First-principles data

Sc2HfZr3Al6 (Imm2) / r2SCAN meta-GGA / mean separation ⟨d⟩ between hafnium and its 12 closest neighbors: 2.994 Å